With r2SCAN, we obtain for Zn2HgS3 in Cmc21 a ΔHf of -0.74 eV/atom. With HSE06, we obtain for substitutional palladium on the niobium site (Pd_Nb) in Nb3Se4 in P63/m (1 in every 12 substituted) a density of states within about 0.4 eV of the Fermi energy of 0.271 states/eV per atom. Calculations on substitutional tellurium on the iodine site (Te_I) (next to 2 In, 3 Rb and 1 Tl) in Rb2TlInI4 in P2/m (1 in every 16 substituted) with r2SCAN+rVV10 (remark: doubtful: it includes the strain energy of another functional's geometry) yield a ΔE_sub of 1.96 eV. With PBEsol, we obtain for substitutional silver on the cobalt site (Ag_Co) in D019 MoCo3 in P63/mmc (1 in every 18 substituted) a ΔE_sub of 2.10 eV. Calculations on CuAl2Se4(101) surface in I-42m (slab thickness = 4.8 Å) with PET-OMat-S (machine-learned potential) yield a γ_surf of 0.39 J m⁻². With r2SCAN+rVV10, we obtain for TaSn4S5Se5 in Cm a ΔHf of -0.60 eV/atom. Calculations on Au substituting for Pd (site 1 of 2) in D024 TiPd3 in P63/mmc (2.78% Au) with r2SCAN yield a lattice parameter a of 5.511 Å, a unit-cell edge length c of 9.017 Å, an average nearest-neighbor distance at the 12-coordinate dopant site of 2.784 Å and a change in average atomic volume of 0.421 %. With r2SCAN+rVV10, we obtain for the neutral sulfur vacancy (V_S) in WSeS in P-6m2 (relative to the pure elements, supercell of 24 atoms) a formation energy E_f of 3.79 eV. With vdW-DF2, we obtain for a film with its surfaces parallel to the (001) planes of TiTaSn (ca. 7 Å thick) a density of states within about 0.2 eV of the Fermi energy of 0.893 states/eV per atom. Calculations on Fe3Co2PtNi6 in P3m1 with PBEsol yield a C13 of 126.5 GPa, a C33 of 397.2 GPa, a C44 of 37.74 GPa, a largest on-site spin moment of 2.659 μ_B and an isotropic Poisson ratio (VRH) of 0.359. Calculations on Te substituting for V in 1T-VS2 in P-3m1 (1 in 9) with SCAN+rVV10 (remark: doubtful: it includes the strain energy of another functional's geometry) yield a ΔE_sub of 3.61 eV. Calculations on the neutral selenium vacancy (V_Se) (site 2 of 6) in MgCd2Zn3Se6 in P3m1 (relative to the pure elements, supercell of 36 atoms) with PBEsol yield a formation energy E_f of 2.25 eV. With PET-OMat-S (machine-learned potential), we obtain for Ta4NiPt3Si4 in P-43m a Debye temperature from elastic constants of 175.1 K. Calculations on the (010) surface of V2Ti2O7 in C2/m (4.3 Å film) with PBEsol yield a net spin moment of 0.36 μB per atom. With PBEsol, we obtain for PuAl4 in Imma (remark: not the ground state) a V/N of 18.3 Å3/atom. With PET-OMat-S (machine-learned potential), we obtain for Ga2B3N3As2 in Cm a polycrystalline shear modulus in the Voigt-Reuss-Hill approximation of 80.31 GPa, an E_VRH of 205.8 GPa and an isotropic Poisson ratio (VRH) of 0.281. With r2SCAN, we obtain for substitutional ruthenium on the iridium site (Ru_Ir) in Ir2CuZn5 in I4/mmm (1 in every 8 substituted) a lattice parameter a of 5.355 Å, a unit-cell edge length c of 7.400 Å, an average nearest-neighbor distance at the 12-coordinate dopant site of 2.656 Å and a change in average atomic volume of -0.231 %. Calculations on substitutional calcium on the lanthanum site (Ca_La) (next to 8 La, 2 Ru and 2 Sn) in La4RuSn in C2/c (1 in every 16 substituted) with r2SCAN yield an average nearest-neighbor distance at the 12-coordinate dopant site of 3.629 Å. Calculations on Ti3Ni(001) surface in Cmcm (slab thickness = 8.2 Å) with HSE06 (remark: doubtful: it includes the strain energy of another functional's geometry) yield a γ_surf of 2.21 J m⁻². Calculations on NaAg2TlSe2 in P-3m1 with HISS+SOC yield a calculated Eg^dir of 0.932 eV. With PBEsol, we obtain for ordered In0.25Ga0.75Sb in Pm-3m a ΔHf of 0.04 eV/atom. With HISS+SOC, we obtain for a freestanding sheet of ordered HfS1.5Se0.5 in Pm (2-layer stack) a calculated E_gap of 1.91 eV. Calculations on substitutional zinc on the nickel site (Zn_Ni) in MgScNi4 in F-43m (1 in every 16 substituted) with PBEsol yield a ΔE_sub of 0.01 eV. Calculations on Sc3NbPd12 in P4/mmm with r2SCAN+D3(BJ)-ATM yield a density of states within about 0.4 eV of the Fermi energy of 0.385 states/eV per atom. Calculations on a freestanding sheet of GeSeTe in P21/m (2-layer stack) with LDA yield an electron work function of 4.80 eV. Calculations on a neutral Ba vacancy in Ba2LaNbO6 in R-3 (30-atom cell) with r2SCAN yield an average nearest-neighbor outward relaxation at the defect site of 0.248 Å and a maximum host-atom displacement Δr_max of 0.985 Å. Calculations on AuBi2Sb(10-10) surface in R-3m (slab thickness = 3.7 Å) with r2SCAN yield an electron work function of 4.39 eV. Calculations on TiMo5N6 in I4/mmm with TM (remark: doubtful: it includes the strain energy of another functional's geometry) yield an enthalpy of mixing ΔH_mix from the Pm-3m end members MoN and TiN of -32.94 meV per atom. With PBEsol, we obtain for a neutral Ag vacancy in AgAl7 in P4/mmm (32-atom cell) (remark: doubtful) a density of states within about 0.4 eV of the Fermi energy of 0.382 states/eV per atom. With PET-OMat-S (machine-learned potential), we obtain for substitutional zinc on the nickel site (Zn_Ni) (11-fold site) in CaNi6As4 in P-6m2 (1 in every 18 substituted) a ΔE_sub of 0.69 eV. With r2SCAN+SOC, we obtain for a neutral lanthanum antisite on the tin site (La_Sn) in La5AgSn2 in I4/mmm (32-atom host supercell) a density of states within about 0.4 eV of the Fermi energy of 1.073 states/eV per atom. With LDA, we obtain for Al3In2As2Sb3 in Cm (remark: doubtful: it includes the strain energy of another functional's geometry) a ΔHf of -0.21 eV/atom.